Computed values

amorphous SiO2 with 1.4 free OH per nm², ligand transfer O* + COF2 → O-COF* + F*, which hands F to a top Si atom (originally bonded to 4 O), 1.45 nm² cell
functional: r²SCAN+rVV10
remark: not checked against measurements; one patch of a glass that a learned potential made; the site is in a strained three-membered ring; the surface is metastable, as it has a lower form
reactant adsorption energy before reaction (negative means binding): -0.39 eV
ΔE_rxn (separated reactants → product): -2.31 eV